Computed values

Formula & Symmetry & Functional & Remark & Heat of formation [eV/atom] \\
\hline
monoclinic yttrium aluminum nitride Y$_{3}$Al$_{5}$N$_{8}$ & Cm, monoclinic & LDA & doubtful: it includes the strain energy of another functional's geometry & -1.56 \\